Formula, Theory, Remark, Result
Ga_1 on Cu(100), transition-state theory on r2SCAN+rVV10, this method missed its lab check on barriers, per-path rate constant for hopping in the lowest-barrier direction at 25 °C 60000 s⁻¹; per-path rate constant for hopping in the lowest-barrier direction at 100 °C 2.3e+06 s⁻¹; per-path rate constant for hopping in the lowest-barrier direction at 250 °C 1.4e+08 s⁻¹; per-path rate constant for hopping in the lowest-barrier direction at 400 °C 1.4e+09 s⁻¹
a single O adatom on bare RuO2(110), transition-state theory on rev-vdW-DF2, the same calculation in r2SCAN+rVV10 missed its lab check on barriers, per-path rate constant for hopping in the lowest-barrier direction at 25 °C 2.9e-07 s⁻¹; per-path rate constant for hopping in the lowest-barrier direction at 100 °C 0.0021 s⁻¹; per-path rate constant for hopping in the lowest-barrier direction at 250 °C 53 s⁻¹; per-path rate constant for hopping in the lowest-barrier direction at 400 °C 15000 s⁻¹
a single Fe adatom on bare GaN(10-10), transition-state theory on PBEsol with r2SCAN+rVV10's prefactor, "the same calculation in r2SCAN+rVV10 missed its lab check on barriers; the adatom is metastable, as it's lower once it enters or rearranges the surface", per-path rate constant for hopping in the lowest-barrier direction at 25 °C 8.2e+07 s⁻¹; per-path rate constant for hopping in the lowest-barrier direction at 100 °C 6.6e+08 s⁻¹; per-path rate constant for hopping in the lowest-barrier direction at 250 °C 7.2e+09 s⁻¹; per-path rate constant for hopping in the lowest-barrier direction at 400 °C 2.7e+10 s⁻¹
a single Ta adatom on Mo(110) under 3% of biaxial tension, transition-state theory on PBEsol with r2SCAN+rVV10's prefactor, not checked against measurements, per-path rate constant for hopping in the lowest-barrier direction at 25 °C 190 s⁻¹; per-path rate constant for hopping in the lowest-barrier direction at 100 °C 18000 s⁻¹; per-path rate constant for hopping in the lowest-barrier direction at 250 °C 3.3e+06 s⁻¹; per-path rate constant for hopping in the lowest-barrier direction at 400 °C 5.9e+07 s⁻¹
single Pt atom adsorbed on the Ti(0001) surface at a biaxial tensile strain of 3%, transition-state theory on RPBE, "not checked against measurements; the prefactor is assumed, and may be tenfold off", per-path rate constant for hopping in the lowest-barrier direction at 25 °C 7.2e+08 s⁻¹; per-path rate constant for hopping in the lowest-barrier direction at 100 °C 5.5e+09 s⁻¹; per-path rate constant for hopping in the lowest-barrier direction at 250 °C 6.2e+10 s⁻¹; per-path rate constant for hopping in the lowest-barrier direction at 400 °C 2.5e+11 s⁻¹
single Pt_ad on Si(111) with all top-layer Si atoms singly H-terminated, transition-state theory on PBEsol with r2SCAN+rVV10's prefactor, "the same calculation in r2SCAN+rVV10 missed its lab check on barriers; it lies within the top layers, so is no ordinary adatom; the saddle lies beneath the surface", per-path rate constant for hopping in the lowest-barrier direction at 25 °C 5.2e+07 s⁻¹; per-path rate constant for hopping in the lowest-barrier direction at 100 °C 4.8e+08 s⁻¹; per-path rate constant for hopping in the lowest-barrier direction at 250 °C 5.9e+09 s⁻¹; per-path rate constant for hopping in the lowest-barrier direction at 400 °C 2.4e+10 s⁻¹
adsorbed Zr monomer on ML 1T-SnS₂, transition-state theory on PBEsol, "the same calculation in r2SCAN+rVV10 missed its lab check on barriers; the prefactor is assumed, and may be tenfold off", per-path rate constant for hopping in the lowest-barrier direction at 25 °C 0.41 s⁻¹; per-path rate constant for hopping in the lowest-barrier direction at 100 °C 230 s⁻¹; per-path rate constant for hopping in the lowest-barrier direction at 250 °C 330000 s⁻¹; per-path rate constant for hopping in the lowest-barrier direction at 400 °C 2e+07 s⁻¹
F_1 on Au(100), transition-state theory on r2SCAN+rVV10, "this method missed its lab check on barriers; only a scale, as the barrier is under 3 kT", per-path rate constant for hopping in the lowest-barrier direction at 400 °C 4.5e+11 s⁻¹
Ni_1 on Zn(0001), transition-state theory on PBEsol, "the same calculation in r2SCAN+rVV10 missed its lab check on barriers; the adatom is partly embedded, or the surface buckles under it; the prefactor is assumed, and may be tenfold off; only a scale, as the barrier is under 3 kT", per-path rate constant for hopping in the lowest-barrier direction at 25 °C 4.4e+12 s⁻¹; per-path rate constant for hopping in the lowest-barrier direction at 100 °C 5.9e+12 s⁻¹; per-path rate constant for hopping in the lowest-barrier direction at 250 °C 8.9e+12 s⁻¹; per-path rate constant for hopping in the lowest-barrier direction at 400 °C 1.2e+13 s⁻¹
a single Mo adatom on Al(111) with Ru in a quarter of its top layer, transition-state theory on PBEsol with r2SCAN+rVV10's prefactor, "not checked against measurements; a lower route may have been missed; a lower site may have been missed; the adatom is metastable, as it's lower once it enters or rearranges the surface; the adatom is partly embedded, or the surface buckles under it; functionals disagree on its spin; the added element's arrangement is assumed", per-path rate constant for hopping in the lowest-barrier direction at 25 °C 1.4e-32 s⁻¹; per-path rate constant for hopping in the lowest-barrier direction at 100 °C 1.4e-23 s⁻¹; per-path rate constant for hopping in the lowest-barrier direction at 250 °C 2.5e-13 s⁻¹; per-path rate constant for hopping in the lowest-barrier direction at 400 °C 1.2e-07 s⁻¹
single Co adatom on bare rutile TiO2(110), transition-state theory on PBEsol with r2SCAN+rVV10's prefactor, "the same calculation in r2SCAN+rVV10 missed its lab check on barriers; the adatom is metastable, as it's lower once it enters or rearranges the surface; depends on the slab's thickness", per-path rate constant for hopping in the lowest-barrier direction at 25 °C 200 s⁻¹; per-path rate constant for hopping in the lowest-barrier direction at 100 °C 24000 s⁻¹; per-path rate constant for hopping in the lowest-barrier direction at 250 °C 5.5e+06 s⁻¹; per-path rate constant for hopping in the lowest-barrier direction at 400 °C 1.1e+08 s⁻¹
"a single Ni adatom on bare WC(0001), ending in W", transition-state theory on RPBE with r2SCAN+rVV10's prefactor, the same calculation in r2SCAN+rVV10 missed its lab check on barriers, per-path rate constant for hopping in the lowest-barrier direction at 25 °C 300000 s⁻¹; per-path rate constant for hopping in the lowest-barrier direction at 100 °C 8e+06 s⁻¹; per-path rate constant for hopping in the lowest-barrier direction at 250 °C 3.4e+08 s⁻¹; per-path rate constant for hopping in the lowest-barrier direction at 400 °C 2.7e+09 s⁻¹
"a single Cl adatom on bare α-quartz SiO2(0001), closed by siloxane bridges", transition-state theory on PBEsol, "the same calculation in r2SCAN+rVV10 missed its lab check on barriers; the prefactor is assumed, and may be tenfold off; only a scale, as the barrier is under 3 kT", per-path rate constant for hopping in the lowest-barrier direction at 250 °C 7.8e+11 s⁻¹; per-path rate constant for hopping in the lowest-barrier direction at 400 °C 1.8e+12 s⁻¹
isolated Y adatom on clean Ta-terminated θ-TaN(0001), transition-state theory on rev-vdW-DF2, the same calculation in r2SCAN+rVV10 missed its lab check on barriers, per-path rate constant for hopping in the lowest-barrier direction at 25 °C 3e+10 s⁻¹; per-path rate constant for hopping in the lowest-barrier direction at 100 °C 6.8e+10 s⁻¹
Zn_1 on Ir(111), transition-state theory on r2SCAN+rVV10, this method missed its lab check on barriers, per-path rate constant for hopping in the lowest-barrier direction at 25 °C 8.3e+09 s⁻¹; per-path rate constant for hopping in the lowest-barrier direction at 100 °C 2.5e+10 s⁻¹; per-path rate constant for hopping in the lowest-barrier direction at 250 °C 9.1e+10 s⁻¹
a single Nb adatom on bare MgO(100), transition-state theory on r2SCAN+rVV10, this method missed its lab check on barriers, per-path rate constant for hopping in the lowest-barrier direction at 25 °C 360 s⁻¹; per-path rate constant for hopping in the lowest-barrier direction at 100 °C 27000 s⁻¹; per-path rate constant for hopping in the lowest-barrier direction at 250 °C 3.7e+06 s⁻¹; per-path rate constant for hopping in the lowest-barrier direction at 400 °C 5.7e+07 s⁻¹
a single Ge adatom on bare GaAs(110), transition-state theory on PBEsol with r2SCAN+rVV10's prefactor, the same calculation in r2SCAN+rVV10 missed its lab check on barriers, per-path rate constant for hopping in the lowest-barrier direction at 25 °C 460 s⁻¹; per-path rate constant for hopping in the lowest-barrier direction at 100 °C 39000 s⁻¹; per-path rate constant for hopping in the lowest-barrier direction at 250 °C 6.3e+06 s⁻¹; per-path rate constant for hopping in the lowest-barrier direction at 400 °C 1e+08 s⁻¹
single Co atom adsorbed on clean ZrN(100), transition-state theory on rev-vdW-DF2 with r2SCAN+rVV10's prefactor, the same calculation in r2SCAN+rVV10 missed its lab check on barriers; the program warned about an electronic state, per-path rate constant for hopping in the lowest-barrier direction at 25 °C 0.027 s⁻¹; per-path rate constant for hopping in the lowest-barrier direction at 100 °C 20 s⁻¹; per-path rate constant for hopping in the lowest-barrier direction at 250 °C 39000 s⁻¹; per-path rate constant for hopping in the lowest-barrier direction at 400 °C 2.5e+06 s⁻¹
a single Cu adatom on graphene under 1.5% of biaxial tension, transition-state theory on rev-vdW-DF2 with r2SCAN+rVV10's prefactor, "the same calculation in r2SCAN+rVV10 missed its lab check on barriers; only a scale, as the barrier is under 3 kT", per-path rate constant for hopping in the lowest-barrier direction at 25 °C 9e+11 s⁻¹; per-path rate constant for hopping in the lowest-barrier direction at 100 °C 9.4e+11 s⁻¹; per-path rate constant for hopping in the lowest-barrier direction at 250 °C 9.8e+11 s⁻¹; per-path rate constant for hopping in the lowest-barrier direction at 400 °C 1e+12 s⁻¹
In_1 on Nb(110), transition-state theory on PBEsol with r2SCAN+rVV10's prefactor, "the same calculation in r2SCAN+rVV10 missed its lab check on barriers; only a scale, as the barrier is under 3 kT", per-path rate constant for hopping in the lowest-barrier direction at 400 °C 1e+11 s⁻¹
a single Cr adatom on bare NiAl(110), transition-state theory on RPBE with r2SCAN+rVV10's prefactor, the same calculation in r2SCAN+rVV10 missed its lab check on barriers, per-path rate constant for hopping in the lowest-barrier direction at 25 °C 1.6e+08 s⁻¹; per-path rate constant for hopping in the lowest-barrier direction at 100 °C 1.2e+09 s⁻¹; per-path rate constant for hopping in the lowest-barrier direction at 250 °C 1.1e+10 s⁻¹; per-path rate constant for hopping in the lowest-barrier direction at 400 °C 4.1e+10 s⁻¹
one Ga adatom on H-terminated Ru(0001) with H in every fcc hollow, transition-state theory on r2SCAN+rVV10, "this method missed its lab check on barriers; only a scale, as the barrier is under 3 kT", per-path rate constant for hopping in the lowest-barrier direction at 100 °C 9.1e+10 s⁻¹; per-path rate constant for hopping in the lowest-barrier direction at 250 °C 2.1e+11 s⁻¹; per-path rate constant for hopping in the lowest-barrier direction at 400 °C 3.3e+11 s⁻¹
Zr_1 on Mg(0001), transition-state theory on RPBE with r2SCAN+rVV10's prefactor, the same calculation in r2SCAN+rVV10 missed its lab check on barriers, per-path rate constant for hopping in the lowest-barrier direction at 25 °C 4.2e+10 s⁻¹
single Cl adatom supported on a WS₂ monolayer sheet, transition-state theory on HSE06//r2SCAN+rVV10, "the same calculation in r2SCAN+rVV10 missed its lab check on barriers; the prefactor is assumed, and may be tenfold off", per-path rate constant for hopping in the lowest-barrier direction at 25 °C 1.6e+08 s⁻¹; per-path rate constant for hopping in the lowest-barrier direction at 100 °C 1.6e+09 s⁻¹; per-path rate constant for hopping in the lowest-barrier direction at 250 °C 2.6e+10 s⁻¹; per-path rate constant for hopping in the lowest-barrier direction at 400 °C 1.3e+11 s⁻¹
Pt monomer on a pseudomorphic Cu monolayer supported on Pt(111), transition-state theory on r2SCAN+rVV10, "not checked against measurements; the program warned about an electronic state; the added element's arrangement is assumed; the prefactor is assumed, and may be tenfold off", per-path rate constant for hopping in the lowest-barrier direction at 25 °C 3.4e+10 s⁻¹; per-path rate constant for hopping in the lowest-barrier direction at 100 °C 1.2e+11 s⁻¹
a single Os adatom on W(100), transition-state theory on RPBE with r2SCAN+rVV10's prefactor, the same calculation in r2SCAN+rVV10 missed its lab check on barriers, per-path rate constant for hopping in the lowest-barrier direction at 25 °C 1.1e-16 s⁻¹; per-path rate constant for hopping in the lowest-barrier direction at 100 °C 5.1e-11 s⁻¹; per-path rate constant for hopping in the lowest-barrier direction at 250 °C 0.00015 s⁻¹; per-path rate constant for hopping in the lowest-barrier direction at 400 °C 0.59 s⁻¹
lone Au adatom on biaxially stretched single-layer MoS₂ (3% tensile strain), transition-state theory on HSE06//r2SCAN+rVV10, "the same calculation in r2SCAN+rVV10 missed its lab check on barriers; the prefactor is assumed, and may be tenfold off; only a scale, as the barrier is under 3 kT", per-path rate constant for hopping in the lowest-barrier direction at 25 °C 4.1e+11 s⁻¹; per-path rate constant for hopping in the lowest-barrier direction at 100 °C 8.8e+11 s⁻¹; per-path rate constant for hopping in the lowest-barrier direction at 250 °C 2.3e+12 s⁻¹; per-path rate constant for hopping in the lowest-barrier direction at 400 °C 4.2e+12 s⁻¹
Pb_1 on Ag(111), transition-state theory on RPBE with r2SCAN+rVV10's prefactor, "the same calculation in r2SCAN+rVV10 missed its lab check on barriers; only a scale, as the barrier is under 3 kT", per-path rate constant for hopping in the lowest-barrier direction at 25 °C 2.2e+11 s⁻¹; per-path rate constant for hopping in the lowest-barrier direction at 100 °C 2.9e+11 s⁻¹; per-path rate constant for hopping in the lowest-barrier direction at 250 °C 3.9e+11 s⁻¹; per-path rate constant for hopping in the lowest-barrier direction at 400 °C 4.7e+11 s⁻¹
"Bi/W₂N(001) (single adatom, clean surface, tetragonal β-Mo₂N structure type)", transition-state theory on RPBE with rev-vdW-DF2's prefactor, "the same calculation in r2SCAN+rVV10 missed its lab check on barriers; the surface is metastable, as it has a lower form", per-path rate constant for hopping in the lowest-barrier direction at 25 °C 1.5e-12 s⁻¹; per-path rate constant for hopping in the lowest-barrier direction at 100 °C 1.1e-07 s⁻¹; per-path rate constant for hopping in the lowest-barrier direction at 250 °C 0.041 s⁻¹; per-path rate constant for hopping in the lowest-barrier direction at 400 °C 49 s⁻¹
single W adatom on the Ta_0.75Ir_0.25 top layer of Ta(110), transition-state theory on r2SCAN+rVV10, not checked against measurements; the added element's arrangement is assumed, per-path rate constant for hopping in the lowest-barrier direction at 25 °C 1e-20 s⁻¹; per-path rate constant for hopping in the lowest-barrier direction at 100 °C 3.6e-14 s⁻¹; per-path rate constant for hopping in the lowest-barrier direction at 250 °C 1.1e-06 s⁻¹; per-path rate constant for hopping in the lowest-barrier direction at 400 °C 0.015 s⁻¹
a single Si adatom on Rh(100), transition-state theory on PBEsol with r2SCAN+rVV10's prefactor, the same calculation in r2SCAN+rVV10 missed its lab check on barriers, per-path rate constant for hopping in the lowest-barrier direction at 25 °C 8.9e-11 s⁻¹; per-path rate constant for hopping in the lowest-barrier direction at 100 °C 3.7e-06 s⁻¹; per-path rate constant for hopping in the lowest-barrier direction at 250 °C 0.68 s⁻¹; per-path rate constant for hopping in the lowest-barrier direction at 400 °C 560 s⁻¹
Ir_1 on Ni(111), transition-state theory on r2SCAN+rVV10 with RPBE's prefactor, "this method missed its lab check on barriers; only a scale, as the barrier is under 3 kT", per-path rate constant for hopping in the lowest-barrier direction at 25 °C 1.4e+11 s⁻¹; per-path rate constant for hopping in the lowest-barrier direction at 100 °C 2.3e+11 s⁻¹; per-path rate constant for hopping in the lowest-barrier direction at 250 °C 4.2e+11 s⁻¹; per-path rate constant for hopping in the lowest-barrier direction at 400 °C 5.9e+11 s⁻¹